Formula & Space group & Case & Method & Remark & E_form [eV/atom] \\
\hline
Ba2Ag5YSe5S & Cm & - & GGA-PBEsol & - & -1.02 \\
Cd4Zn4S5Se3 & P3m1 & - & PET-MAD-S 1.6 (machine-learned potential) & - & -0.85 \\
Si5 Sn1 & P3m1 & - & optPBE-vdW & - & 0.11 \\
Ce1 H1 I1 O1 & R-3m & - & MACE-MPA-0+D3(BJ) (machine-learned potential) & - & -2.13 \\
Al3 Fe1 Ta1 Zr1 & R3m & - & rMS-RPBEl & - & -0.38 \\
BaAg3In & I4mm & - & DFT-LDA & - & -0.21 \\
Ca2 Cd1 O6 W1 & R3 & - & DFT-LDA & doubtful: it includes the strain energy of another functional's geometry & -2.74 \\
Hg2 S4 Se1 Zn3 & R3m & - & r2SCAN+SOC & - & -0.65 \\
Al1 As2 Ga1 In1 P1 & Cm & - & r²SCAN & - & -0.46 \\
C1 Ge1 O6 Sn1 & P312 & - & MACE-MPA-0+D3(BJ) (machine-learned potential) & - & -1.00 \\
BaNiGe & Pnma & - & r²SCAN & - & -0.51 \\
Na2 Si1 Te4 Zn1 & I-4 & - & DFT-LDA & - & -0.45 \\
Mo1 Pd1 Ti2 & P4/mmm & - & r²SCAN & - & -0.44 \\
Al1 In3 P1 Sb3 & P3m1 & - & DFT-LDA & - & -0.09 \\
CsAgS & P-6m2 & - & MS0 & - & -0.69 \\
Ga2 In1 Sb3 & P6₃mc & - & r²SCAN & - & -0.20 \\
Mg1 Na1 P1 & P4/nmm & - & PET-OMat-S (machine-learned potential) & - & -0.63 \\
ZrTi2S3Se3 & P3m1 & - & vdW-DF & doubtful: it includes the strain energy of another functional's geometry & -1.39 \\
Cu2GeSiAs4 & I-42m & - & r²SCAN & - & -0.06 \\
TaCoCuAl & Pmm2 & - & WC & - & -0.06 \\
Hf1 N2 Nb1 & P-3m1 & superlattice with a 2 + 2 repeat & RPA@r2SCAN & - & -1.45 \\
P5 Ti4 & I4/m & - & MS-B86bl & doubtful: it includes the strain energy of another functional's geometry & -0.90 \\
Fe1 La2 Mn1 O6 & R-3 & - & HSE & - & -2.70 \\
Mo1 S6 V2 & R-3 & - & optB88-vdW & doubtful: it includes the strain energy of another functional's geometry & -0.98 \\
Hf1 Se4 W1 & C2/m & - & DFT-LDA & doubtful: it includes the strain energy of another functional's geometry & -0.76 \\
Zn2SnTe4 & P-42m & - & HSE & - & -0.41 \\
Li1 O3 Ru1 & P2₁/m & - & r²SCAN & - & -1.35 \\
As1 Ga3 In1 P3 & R3m & - & OFR2 & doubtful: it includes the strain energy of another functional's geometry & -0.38 \\
Ag2 Fe1 S4 V1 & Amm2 & - & TM & not the ground state; doubtful: it includes the strain energy of another functional's geometry & -0.29 \\
Hf1 N3 V1 Zr1 & P-6m2 & - & vdW-DF3-opt1 & doubtful: it includes the strain energy of another functional's geometry & -1.63 \\
Fe2 Ge1 Zn2 & P-3m1 & - & HSE & - & 0.09 \\
Ir1 Mn1 Nb1 Ni1 & Pmmm & - & MACE-MPA-0 (machine-learned potential) & - & -0.34 \\